Within r²SCAN+rVV10, Sr₂SeBr₂F in #72 is found to have a Bader volume averaged over Sr sites of 18.1 Å^3, a Bader volume averaged over Se sites of 36.0 Å^3, a Bader volume averaged over Br sites of 36.4 Å^3 and a Bader volume averaged over F sites of 14.3 Å^3. Within r2SCAN meta-GGA, K₂TlVO₄ in #59 is found to have a Bader volume averaged over K sites of 19.5 Å^3, a Bader volume averaged over Tl sites of 30.1 Å^3, a Bader volume averaged over V sites of 7.5 Å^3 and a Bader volume averaged over O sites of 17.6 Å^3. Within r²SCAN+rVV10, RbSm₂Ag₃Se₅ in #63 is found to have a Bader volume averaged over Rb sites of 27.8 Å^3, a Bader volume averaged over Ag sites of 21.5 Å^3, a Bader volume averaged over Sm sites of 18.2 Å^3 and a Bader volume averaged over Se sites of 31.4 Å^3. Within r2SCAN meta-GGA, Hf₂TiCu₄Si₄ in #71 is found to have a Bader volume averaged over Hf sites of 13.4 Å^3, a Bader volume averaged over Ti sites of 11.3 Å^3, a Bader volume averaged over Cu sites of 12.9 Å^3 and a Bader volume averaged over Si sites of 16.7 Å^3. Sr₄Mg₃Pd₂ in #12 was studied in r2SCAN meta-GGA, where its Bader volume averaged over Sr sites equals 27.6 Å^3, its Bader volume averaged over Mg sites equals 26.2 Å^3 and its Bader volume averaged over Pd sites equals 47.4 Å^3. Within r2SCAN meta-GGA, Y₂AlSn in #38 is found to have a Bader volume averaged over Y sites of 18.6 Å^3, a Bader volume averaged over Al sites of 28.9 Å^3 and a Bader volume averaged over Sn sites of 39.5 Å^3. Within r2SCAN meta-GGA, Y4N2Se2S in C2/m is found to have a Bader volume averaged over Y sites of 14.8 Å^3, a Bader volume averaged over N sites of 19.2 Å^3, a Bader volume averaged over Se sites of 37.5 Å^3 and a Bader volume averaged over S sites of 27.7 Å^3. Ti4BC2 in Cmcm was studied in r2SCAN meta-GGA, where its Bader volume averaged over Ti sites equals 9.5 Å^3, its Bader volume averaged over B sites equals 16.6 Å^3 and its Bader volume averaged over C sites equals 13.1 Å^3.